CdInGaSe2Te2 (C2); r2SCAN+D3(BJ); volume: 30.7 Å³ per atom
RuCo2VTa2 (C2/m); MACE-MPA-0 (machine-learned potential); volume: 14.0 Å³ per atom
Sn3Ca2O8 (C2/m), under an applied pressure of 15 GPa; PET-OMAD-S (machine-learned potential); volume: 12.4 Å³ per atom
Y2CN2O2 (P6_3/mmc), +0.75% [0001] uniaxial strain; PET-OMat-S (machine-learned potential); volume: 14.2 Å³ per atom